Calculated properties

We ran PBEsol on the (100) orthorhombic Mg-Pd-Cu compound Mg3PdCu surface [Cmcm] (6.7 Å film) and found that its surface energy σ is 1.07 J/m². When the (110) tetragonal calcium aluminum nitride Ca4Al2N surface [I4_1/amd] (6.8 Å film) is calculated with r²SCAN+D3(BJ)-ATM, the surface energy σ is 1.08 J/m². We ran PBEsol on the (110) surface of TaNbMo2 [P4/mmm] (9.0 Å film) and found that its surface energy σ is 2.91 J/m². We ran SevenNet-l3i5 (machine-learned potential) on the (001) monoclinic Ta3GeSi5 surface [C2] (13.2 Å film) and found that its surface energy σ is 1.70 J/m². When the (100) surface of AgIn2AsSe2 [I-4m2] (4.3 Å film) is calculated with GAM, the surface energy σ is 0.27 J/m². We ran rev-vdW-DF2 on the (100) tetragonal Pd-Au-Ag compound Pd4Au4Ag surface [I4/mmm] (12.7 Å film) (remark: doubtful: it includes the strain energy of another functional's geometry) and found that its surface energy σ is 1.66 J/m². When the (001) cubic calcium technetium fluoride CaTcF6 surface [Fm-3m] (8.3 Å film) is calculated with r2SCAN, the surface energy σ is 0.28 J/m². When the (110) cubic Sc-Au-Cu-Ga compound ScAuCuGa surface [F-43m] (4.5 Å film) is calculated with PET-OMAD-S (machine-learned potential), the surface energy σ is 1.21 J/m². When the (10-10) hexagonal Mg-Ir-Al compound Mg2IrAl3 surface [P6_3/mmc] (4.5 Å film) is calculated with MACE-MPA-0 (machine-learned potential), the surface energy σ is 1.00 J/m². When the (010) monoclinic Ba-Zn-Sn compound Ba2ZnSn surface [P2_1/m] (12.0 Å film) is calculated with r²SCAN+SOC (remark: doubtful: it includes the strain energy of another functional's geometry), the surface energy σ is 0.57 J/m². We ran optB88-vdW on the (10-10) rhombohedral Ba-Pd-Au compound BaPd2Au surface [R-3m] (6.7 Å film) (remark: doubtful: it includes the strain energy of another functional's geometry) and found that its surface energy σ is 1.12 J/m². We ran HISS on the (001) orthorhombic titanium palladium silicide TiPdSi surface [Pnma] (14.7 Å film) (remark: doubtful: it includes the strain energy of another functional's geometry) and found that its surface energy σ is 2.52 J/m².